cubic ZrO2 (Fm-3m), (331) surface, ending in O over Zr by DFT (r2SCAN) => surface energy σ 1.23 J m⁻²; vs experimental value: ZrO2 (monoclinic, P21/c): mean surface energy = 1.9 J/m² (surface enthalpy, derived from calorimetric data)
LN-type O3TiZn, fluorine dopant on an oxygen site (FO) by r²SCAN with HSE06 band edges (remark: further charges may be stable) => emission bandwidth at room temperature for hole capture by a center of charge 0 0.64 eV
Al5As3S3 (Pmm2), N on S's site, site 2h at 0.5 0.34 0.27, in the growth that favours it most by r²SCAN with HSE06 band edges (remark: further charges may be stable) => defect formation energy at the valence band maximum (q = 0) 2.18 eV, defect formation energy at the valence band maximum (q = -1) 2.82 eV
InLaO4Sr (Pca21, No. 29), zirconium dopant on a lanthanum site (ZrLa) by r²SCAN with HSE06 band edges => transition level (1+/1-) above Ev 4.00 eV, transition level (1+/1-) below Ec 0.31 eV